Computed values

1. amorphous HfO2 with an initial OH density of 6.7 × 10¹⁴ cm⁻², after adsorbing 3.3 × 10¹⁴ HCl cm⁻², 1.20 nm² supercell: r2SCAN+rVV10 (remark: a rebuilt layer, which a real surface needn't reach; one patch of a glass that a learned potential made) average Bader charge, before surface modification, on surface Hf atoms that receive 1 added Cl 2.72 e, mean Bader charge of surface Hf bonded to 1 added Cl, after modification 2.71 e, mean Hf–O back-bond length before modification, for back bonds that stay intact, surface Hf bonded to 1 of the added Cl 2.138 Å, post-modification average Hf–O back-bond distance (unbroken bonds) at surface Hf sites with 1 added Cl 2.152 Å
2. AlN(10-10), with one OH on each top Al and one H on each top N, after replacing 4.3 OH per nm² by F, 0.93 nm² cell: r2SCAN+rVV10 (remark: the starting surface has a lower form) average Bader charge, before surface modification, on surface Al atoms that receive 1 added F 2.52 e, mean Bader charge of surface Al bonded to 1 added F, after modification 2.53 e, mean Al–N back-bond length before modification, for back bonds that stay intact, surface Al bonded to 1 of the added F 1.893 Å, post-modification average Al–N back-bond distance (unbroken bonds) at surface Al sites with 1 added F 1.887 Å